Simulation summary

K3CeY3Te8 [R-3m]; r²SCAN+rVV10; cell volume per atom: 37 Å3/atom